Calculated properties

CH3OH* to CH3* + OH* conversion on a chd-precovered Ru(10-15) surface (1.2 chd per nm²), 1.69 nm² cell, chd: 1,3-cyclohexadiene
functional: rev-vdW-DF2
remark: this method missed its lab check on clean surfaces' barriers; the clean surface was searched harder than the layer; the clean surface's cell may differ in width
transition-state energy relative to that on the clean surface, both referenced to the gas phase: 0.47 eV

Ir(C2H4)* dissociation into Ir* and C2H4* on N-precovered Ir(111) (5.8 N/nm²), periodic surface cell of 1.03 square nanometres
functional: r2SCAN+rVV10//rev-vdW-DF2
remark: the same calculation in rev-vdW-DF2 missed its lab check on clean surfaces' barriers; the surface itself rearranges; the clean surface was searched harder than the layer; only an estimate, as no saddle converged
transition-state energy relative to that on the clean surface, both referenced to the gas phase: 1.60 eV

reaction Mo((CH3)3CN)2(N(CH3)2)2* → Mo((CH3)3CN)2(N(CH3)2)* + N(CH3)2* on Si-terminated tetragonal MoSi2(112) precovered with 4.8 CH3 per nm², periodic surface cell of 1.65 square nanometres
functional: rev-vdW-DF2
remark: this method missed its lab check on clean surfaces' barriers; the surface itself rearranges; the layer rearranges into a higher form than its reference, and a lower one may exist; the clean surface was searched harder than the layer; it binds differently on the clean surface
transition-state energy relative to that on the clean surface, both referenced to the gas phase: 4.02 eV

SiH4* + Br* → SiH3* + HBr* on Si-terminated NbSi2(10-12) with a Br precoverage of 6.5 per nm², periodic surface cell of 1.53 square nanometres
functional: r2SCAN+rVV10//rev-vdW-DF2
remark: the same calculation in rev-vdW-DF2 missed its lab check on clean surfaces' barriers; the barrier may be too high, as the path starts above the reactants' lowest state; the surface itself rearranges; the layer rearranges into a higher form than its reference, and a lower one may exist; it binds differently on the clean surface; the clean surface's value is doubtful
transition-state energy relative to that on the clean surface, both referenced to the gas phase: 1.92 eV

the reaction N2O* → N2* + O* on Rh(111) precovered with 1.9 (MeCp) per nm², 1.57 nm² cell
functional: RPBE//rev-vdW-DF2
remark: the clean surface's cell may differ in width; the top lies below the separated reactants or products
transition-state energy relative to that on the clean surface, both referenced to the gas phase: -0.28 eV

SiH2Cl2(ads) → SiH2Cl(ads) + Cl(ads) on Mo3Si(110) (Si termination, Br precoverage 7.4 nm⁻²), periodic surface cell of 1.35 square nanometres
functional: RPBE//rev-vdW-DF2
remark: it binds differently on the clean surface
transition-state energy relative to that on the clean surface, both referenced to the gas phase: 3.98 eV

splitting of surface-bound CH3CH2OH into surface-bound CH3CHOH and H on the molybdenum (110) surface already carrying 2.3 ethylcyclopentadienyl ligands per square nanometer, periodic surface cell of 1.75 square nanometres
functional: RPBE//rev-vdW-DF2
remark: it binds differently on the clean surface; the clean surface's cell may differ in width
transition-state energy relative to that on the clean surface, both referenced to the gas phase: 1.31 eV

reaction H2* → 2 H* on Si-terminated PtSi(011) (axes b < a < c) precovered with 15.8 Si per nm², periodic surface cell of 1.58 square nanometres
functional: rev-vdW-DF2
remark: this method missed its lab check on clean surfaces' barriers; the search may have missed a lower arrangement of the layer; the clean surface was searched harder than the layer
transition-state energy relative to that on the clean surface, both referenced to the gas phase: 0.23 eV

reaction Cu(dmap)2* → Cu(dmap)* + dmap* on Al-terminated θ-CuAl2(001) precovered with 1.1 dmap per nm², 1.83 nm² cell, dmap: 1-dimethylamino-2-propoxide
functional: optB88-vdW//rev-vdW-DF2
remark: the same calculation in rev-vdW-DF2 missed its lab check on clean surfaces' barriers; the surface itself rearranges; it binds differently on the clean surface; the clean surface's value is doubtful
transition-state energy relative to that on the clean surface, both referenced to the gas phase: 0.40 eV

the reaction SiH3Cl* → SiH3* + Cl* on Si-terminated TaSi2(10-12) precovered with 11.8 Si per nm², 1.53 nm² cell
functional: rev-vdW-DF2
remark: this method missed its lab check on clean surfaces' barriers; it binds differently on the clean surface
transition-state energy relative to that on the clean surface, both referenced to the gas phase: 0.69 eV

the reaction Si2H6* → SiH3SiH2* + H* on Si-terminated MnP-type RhSi(011) (axes b < a < c) precovered with 4.4 CH2CHCH2 per nm², 1.58 nm² cell
functional: optB88-vdW//rev-vdW-DF2
remark: the same calculation in rev-vdW-DF2 missed its lab check on clean surfaces' barriers; the barrier may be too high, as the path starts above the reactants' lowest state; the layer rearranges into a higher form than its reference, and a lower one may exist; the clean surface was searched harder than the layer; the saddle is mainly another motion than the bond's breaking; it binds differently on the clean surface
transition-state energy relative to that on the clean surface, both referenced to the gas phase: 1.24 eV

reaction Co(Me-amd)2* → Co(CH3NC(CH2)NCH3)(Me-amd)* + H* on Si-terminated CoSi2(111) precovered with 16.1 Si per nm², 1.49 nm² cell, Me-amd: N,N'-dimethylacetamidinate
functional: r2SCAN+rVV10//rev-vdW-DF2
remark: the same calculation in rev-vdW-DF2 missed its lab check on clean surfaces' barriers; the clean surface was searched harder than the layer; may be bound too weakly, as this method favours another spin
transition-state energy relative to that on the clean surface, both referenced to the gas phase: 1.05 eV

reaction AlCl3* → AlCl2* + Cl* on Al-terminated RuAl(100) precovered with 5.6 Cl per nm², periodic surface cell of 1.07 square nanometres
functional: RPBE//rev-vdW-DF2
remark: the saddle has no imaginary mode on a rigid slab; the search may have missed a lower arrangement of the layer; the clean surface's value is doubtful
transition-state energy relative to that on the clean surface, both referenced to the gas phase: 1.25 eV

the reaction Ni(CH2CHCH2)(Cp)* → Ni(Cp)* + CH2CHCH2* on Al/Ni-terminated NiAl(110) precovered with 22.4 Ni per nm², 0.94 nm² cell
functional: RPBE//rev-vdW-DF2
remark: the surface itself rearranges; the layer rearranges into a higher form than its reference, and a lower one may exist; only an estimate, as no saddle converged; it binds differently on the clean surface; the clean surface's value is doubtful
transition-state energy relative to that on the clean surface, both referenced to the gas phase: -3.20 eV

cleavage of Si2H6* into SiH3SiH2* and H* on the (111) face of Ni/Si-terminated NiSi predosed with 0.6 iPr-dad per square nanometre, 1.54 nm² cell, iPr-dad: 1,4-diisopropyl-1,4-diazabutadiene
functional: optB88-vdW//rev-vdW-DF2
remark: the same calculation in rev-vdW-DF2 missed its lab check on clean surfaces' barriers; the clean surface's value is doubtful; the clean surface's cell may differ in width
transition-state energy relative to that on the clean surface, both referenced to the gas phase: 0.03 eV

cleavage of Si2H6* to 2 SiH3* on Si-terminated tetragonal WSi2(112) at 12.9 nm⁻² O precoverage, periodic surface cell of 1.24 square nanometres
functional: rev-vdW-DF2
remark: this method missed its lab check on clean surfaces' barriers; the surface itself rearranges; may include a further rebuilding of the surface; only an estimate, as no saddle converged; it binds differently on the clean surface
transition-state energy relative to that on the clean surface, both referenced to the gas phase: 2.28 eV